First-principles data

[HSE06] substitutional C on the O site in the TiN(001)/m-HfO2(010)/TiN(001) MIM stack, O-rich by 7.5 per nm², 1.0 Å from the outermost atomic plane of the electrode at interface 1, coordinated by 1 Hf and 1 Ti, 9.4×10¹³ cm⁻² (remark: one site in one model; the defect moves or rebonds away from this site; not checked against measurements): defect formation energy at the Fermi energy of the electrode relative to graphite and O2 molecules = 5.44 eV